Computed values

amorphous SiO₂ surface with 4.1 OH groups per nm², band of the O-H stretch of hydrogen-bonded OH bonded to Ru and Si (one mode per cell) at the reacting site before the step O-H* + O-Ru(EtCp)* → (O)2Ru* + EtCpH (earlier: Ru(EtCp)(dmpd) binds at O-H and loses dmpd as Hdmpd; dmpd = 2,4-dimethylpentadienyl), cell area 1.5 nm²; PBEsol (remark: such values missed their lab check in r2SCAN+rVV10; one small patch, and a learned potential made the glass); harmonic wavenumber: 3134 cm-1